First-principles data

Fe substituting for Ni in Ta2Rh5Ni in Pbam (1 in 4) was studied in r²SCAN (remark: doubtful), where its total magnetic moment per cell equals 2.176 μ_B. Within vdW-DF-cx, neutral P_i in MgV2P2O10 in C2/m, monoclinic (30-atom cell) is found to have a total magnetic moment per cell of 7 μ_B and a maximum local spin moment of 2.201 μ_B. N_O (site 4 of 8) in HfTiGe2O8 in Cm, monoclinic (1 in 24) was studied in r²SCAN, where its total magnetic moment per cell equals 1 μ_B and its maximum local spin moment equals 0.696 μ_B. Within LDA, In substituting for Ge (6-fold site) in SrGe2O5 in C2/c (1 in 8) is found to have a total magnetic moment per cell of 1 μ_B and a maximum local spin moment of 0.255 μ_B. Within GGA-PBEsol, F substituting for S in a sheet of In2TeS (1 in 9) (remark: doubtful) is found to have a total magnetic moment per cell of 0.500 μ_B and a maximum local spin moment of 0.023 μ_B. A vanadium substitutional on silicon in beta-K2SO4-type Ba2SiO4 (1 in 4) was studied in r²SCAN, where its total magnetic moment per cell equals 1 μ_B and its maximum local spin moment equals 0.720 μ_B. Within r²SCAN, S substituting for O in Ba2FeNbO6 in Fm-3m (1 in 24) (remark: not the ground state) is found to have a total magnetic moment per cell of 20 μ_B and a maximum local spin moment of 3.977 μ_B. Cr_Sn in Sr2SnO4 in P42/ncm, tetragonal (1 in 4) was studied in r²SCAN, where its total magnetic moment per cell equals 2 μ_B and its maximum local spin moment equals 1.898 μ_B. Lu_W in 2H-WSe2 (1 in 8) was studied in PBEsol+SOC (remark: doubtful), where its total magnetic moment per cell equals 0.011 μ_B and its maximum local spin moment equals 0.001 μ_B. Within r²SCAN+rVV10, Fe_Sn in perovskite SrSnO3 in Pnma, orthorhombic (1 in 8) is found to have a total magnetic moment per cell of 4 μ_B and a maximum local spin moment of 3.321 μ_B. Cu_Ni (site 1 of 3) in CrNi7 in P-6m2, hexagonal (1 in 21) was studied in GGA-PBEsol (remark: doubtful), where its total magnetic moment per cell equals 2.779 μ_B. Within GGA-PBEsol, neutral Li_i in SrLa2RuO6 in R-3, rhombohedral (30-atom cell) is found to have a total magnetic moment per cell of 5 μ_B and a maximum local spin moment of 1.148 μ_B. C_N in MgHN in Ama2, orthorhombic (1 in 16) was studied in LDA, where its total magnetic moment per cell equals 1 μ_B and its maximum local spin moment equals 0.603 μ_B. Cu substituting for Hg in CdHg2S3 in Cmc21 (1 in 12) was studied in GGA-PBEsol (remark: doubtful), where its total magnetic moment per cell equals 0.244 μ_B and its maximum local spin moment equals 0.071 μ_B. Within r²SCAN+rVV10, Na_In in CdIn2O4 in I41/amd, tetragonal (1 in 8) is found to have a total magnetic moment per cell of 2 μ_B and a maximum local spin moment of 0.357 μ_B. Within r²SCAN, a neutral Ge vacancy (next to 1 Si and 3 Sn) in Si2GeSn in P3m1 (36-atom cell) (remark: doubtful: the moment doesn't fit the electron count, so bands are partly filled on this k-mesh) is found to have a total magnetic moment per cell of 0.750 μ_B and a maximum local spin moment of 0.066 μ_B. Pb_K in RbKZnGe in Amm2, orthorhombic (1 in 8) was studied in optPBE-vdW (remark: doubtful), where its total magnetic moment per cell equals 0.499 μ_B and its maximum local spin moment equals 0.087 μ_B. Within r²SCAN, Fe_Si (site 5 of 5) in triclinic CaSi2O5 (1 in 8) is found to have a total magnetic moment per cell of 4 μ_B and a maximum local spin moment of 3.136 μ_B. Within r²SCAN, neutral Vac_O (next to 2 Ti and 1 V) in Ti2VO5 in C2/c, monoclinic (32-atom cell) is found to have a total magnetic moment per cell of 12 μ_B and a maximum local spin moment of 2.025 μ_B. Ir substituting for Pt in L12 MnPt3 in Pm-3m (1 in 24) was studied in HISS (remark: doubtful), where its total magnetic moment per cell equals 41.84 μ_B. Within r²SCAN+rVV10, neutral V_Fe in Fe3GaSn2 in P6/mmm, hexagonal (36-atom cell) is found to have a total magnetic moment per cell of 2.073 μ_B and a maximum local spin moment of 2.553 μ_B. Within vdW-DF2, Sb_Se (site 2 of 3) in Hg6SSe5 in C2, monoclinic (1 in 15) (remark: doubtful) is found to have a total magnetic moment per cell of 0.334 μ_B and a maximum local spin moment of 0.073 μ_B. Within r²SCAN+rVV10, Ge_Fe in LiLa2FeO6 in R-3, rhombohedral (1 in 4) (remark: not the ground state) is found to have a total magnetic moment per cell of 10 μ_B and a maximum local spin moment of 2.430 μ_B. Within r²SCAN+rVV10, Mn_Fe in NaFeS2O8 in C2/m, monoclinic (1 in 4) (remark: not the ground state) is found to have a total magnetic moment per cell of 19 μ_B and a maximum local spin moment of 4.088 μ_B.